Calculated properties

| compound | symmetry | theory | result |
|---|---|---|---|
| AsKMg4P2 | P4/mmm | r²SCAN | energy spacing of the two uppermost valence bands 0.21 eV |
| Cs2Cu2S4Zr | C222 | r2SCAN+rVV10 | average QTAIM atomic volume of Cs 34.3 Å³; average QTAIM atomic volume of Cu 14.7 Å³; average QTAIM atomic volume of Zr 13.7 Å³; average QTAIM atomic volume of S 29.3 Å³ |
| AlAu6Ti | C2/m | r²SCAN | Fermi-level density of states 0.30 per eV per atom |
| InRh4VZn2 | P4/mmm | r²SCAN | average interband ε₂ between 800 and 2500 nm 29 |
| Nb2Pt9Zn | P4/mmm | r²SCAN | minimum niobium–platinum bond distance d_min 2.71 Å; Pt–Pt nearest-neighbor distance 2.78 Å; minimum platinum–zinc bond distance d_min 2.80 Å |
| AlZr | P4/mmm | r²SCAN | Fermi-level density of states 0.68 per eV per atom |
| AmBa2CdO6 | Fm-3m | r²SCAN | ⟨q_Bader⟩(Ba) 1.61 e; ⟨q_Bader⟩(Cd) 1.36 e; ⟨q_Bader⟩(Am) 2.47 e; ⟨q_Bader⟩(O) -1.18 e |
| Cl5FeRb3 | I422 | r2SCAN+U+rVV10 | electron effective mass for density of states calculations 26 m_e; effective DOS N_c (T = 300 K) 3.3e+21 per cm³; gap to the next-higher conduction band in the same spin channel 0.29 eV; valence-band density-of-states effective mass 24 m_e; hole effective density of states (Nv) at room temperature 2.9e+21 per cm³; separation of the two highest valence bands in the VBM spin channel 0.81 eV |
| Ag2Nb2(P2O7)3 | P63/m | HSE06 | calculated direct gap E_g^dir 2.60 eV; calculated E_g^SOC 2.50 eV |
| AgAl5Y6 | Cmmm | r²SCAN | perceptual lightness L* 81; a* coordinate in CIELAB color space 1; CIELAB yellow-blue coordinate b* 3; C* value in CIELAB color space 3 |
| K2Co(H2P2O7)2·2H2O | P-1 | r2SCAN+U | ratio of bulk modulus to shear modulus 1.84; longitudinal sound velocity 4.21 km/s; transverse speed of sound 2.36 km/s; average speed of sound 2.63 km/s; Debye characteristic temperature 347 K; minimum lattice thermal conductivity κ_min 0.98 W/(m·K) |
| Tb4FeGa12 | Im-3m | r²SCAN | perceptual lightness L* 83; a* coordinate in CIELAB color space 0.00; CIELAB yellow-blue coordinate b* -1; C* value in CIELAB color space 1 |